First-principles data

Crystal, Case, Method, Remark, Result
"hexafluoroacetylacetone (enol) adsorbed on fluorinated α-Al2O3(0001), with 15.3 bridging F per nm²", molecularly adsorbed at 0.73 per nm², RPBE-D3//r2SCAN+rVV10, not checked against measurements, ΔE_ads (negative means binding) -0.37 eV
W(NtBu)2(NMe2)2 adsorbed on amorphous HfO2 with 6.7 OH per nm², molecularly adsorbed at 0.42 per nm², r2SCAN+rVV10, "not checked against measurements; one small patch, and a learned potential made the glass; at best metastable, as a reacted form is lower in r2SCAN+rVV10", ΔE_ads (negative means binding) -1.62 eV
MoCl5 adsorbed on β-Si3N4(0001) with 6.0 F and 6.0 NH per nm², "coverage 0.67 per nm², intact", r2SCAN+rVV10, not checked against measurements, ΔE_ads (negative means binding) -0.65 eV
HF on 4H-polytype SiC(0001) whose top Si atoms each carry one H, molecularly adsorbed at 1.02 per nm², RPA@PBEsol//r2SCAN+rVV10, not checked against measurements, ΔE_ads (negative means binding) -0.03 eV
NiCp2 adsorbed on amorphous SiO2 with 4.1 OH per nm², molecularly adsorbed at 0.69 per nm², rev-vdW-DF2//r2SCAN+rVV10, "the same calculation in r2SCAN+rVV10 missed its lab check; one small patch, and a learned potential made the glass; the surface is metastable, as it has a lower form", ΔE_ads (negative means binding) -0.77 eV
"GaEt3 adsorbed on Si(111), with one H on each top Si atom", molecularly adsorbed at 0.87 per nm², HSE06-D3//r2SCAN+rVV10, not checked against measurements, ΔE_ads (negative means binding) -0.71 eV
MoH2Cp2 adsorbed on Mo(110) precovered with 1.7 (Cp) per nm², cell cross-section 1.75 nm^2, rev-vdW-DF2, this method missed its lab check on clean surfaces, binding energy to the surface (negative if bound) -4.15 eV
"EtI adsorbed on hydroxylated anatase TiO2(001), with 4.7 terminal OH per nm²", molecularly adsorbed at 0.78 per nm², rev-vdW-DF2//r2SCAN+rVV10, not checked against measurements; the real surface's reconstruction is left out, ΔE_ads (negative means binding) -0.43 eV